Compound	Symmetry	Case	Functional	Remark	Result
NbMn₂	P6₃/mmc	-0.5% [112̄0] uniaxial strain	DFT-PBE	-	density of states within about 0.4 eV of the Fermi level 1.465 states/eV per atom; spin polarisation near the Fermi level 0.48 %; largest spin moment on one atom 0.577 μB; energy relative to the unstrained cell 0.200 meV/atom; uniaxial stress, positive in tension -0.952 GPa
TaSi₅C₆	P3m1	ε_biax = -1.6% in the (112̄0) plane	DFT-r2SCAN	-	density of states within about 0.4 eV of the Fermi level 0.152 states/eV per atom; energy relative to the unstrained cell 9.706 meV/atom; mean in-plane stress, positive in tension -8.906 GPa
Tm₄CdHgS₈	F4̄3m	-	DFT (LDA)	doubtful	density of states within about 0.4 eV of the Fermi level 2.089 states/eV per atom; spin polarisation near the Fermi level -90.61 %
CoCuSb₆	Pmn2₁	+4.5% [010] uniaxial strain	r2SCAN+rVV10	-	density of states within about 0.4 eV of the Fermi level 0.481 states/eV per atom
Ti₂Pt₂SSe₇	P3m1	sheared by +5.4% between the [11̄00] and [112̄0] axes	PBE+D3(BJ)	-	density of states within about 0.4 eV of the Fermi level 0.334 states/eV per atom; energy relative to the unstrained cell 8.577 meV/atom; shear stress 2.506 GPa
orthorhombic ditungsten carbide	-	+1.6% [001] uniaxial strain	DFT-PBEsol	-	density of states within about 0.4 eV of the Fermi level 0.468 states/eV per atom; energy relative to the unstrained cell 3.909 meV/atom; uniaxial stress, positive in tension 6.489 GPa
Tl2Ba2CuO6	I4/mmm	-1% uniaxial strain along [001]	DFT-PBEsol	-	density of states within about 0.4 eV of the Fermi level 0.123 states/eV per atom; energy relative to the unstrained cell 0.524 meV/atom
Mg₂LaNi₉	R3̄m	ε_biax = -1% in the (0001) plane	DFT-PBEsol	-	density of states within about 0.4 eV of the Fermi level 1.008 states/eV per atom; largest spin moment on one atom 0.232 μB; energy relative to the unstrained cell 2.526 meV/atom; mean in-plane stress, positive in tension -2.948 GPa
W2GeSi3	Cmmm	-	DFT (LDA)	-	density of states within about 0.4 eV of the Fermi level 0.164 states/eV per atom
Zr₂CN	Imma	-	DFT-PBEsol	-	density of states within about 0.4 eV of the Fermi level 0.247 states/eV per atom; energy relative to the R-3m order -1.443 meV/atom
Sr₂Pt₅Cd₅	P6̄m2	-	PW91	-	density of states within about 0.4 eV of the Fermi level 0.399 states/eV per atom
ZrMo₃N₄	P6̄m2	P3m1 chemical order, 6% hetero-pairs	DFT-r2SCAN	-	density of states within about 0.4 eV of the Fermi level 0.419 states/eV per atom; energy relative to the P-3m1 order 19.49 meV/atom
HfZrH₄	Imma	-	DFT-r2SCAN	doubtful: the cells may differ in a second way, such as a distortion that only some of them made, so their differences needn't come from the stated change	density of states within about 0.4 eV of the Fermi level 0.200 states/eV per atom; energy relative to the R-3m order -6.554 meV/atom
Ru₂PtAg	P3m1	-	DFT (LDA)	-	density of states within about 0.4 eV of the Fermi level 0.669 states/eV per atom
MgCdC₁₂	P6/mmm	-	DFT-PBEsol	doubtful	density of states within about 0.4 eV of the Fermi level 0.141 states/eV per atom
W₂Mo₂Ge₃Si₅	Pm	-	DFT (LDA)	-	density of states within about 0.4 eV of the Fermi level 0.178 states/eV per atom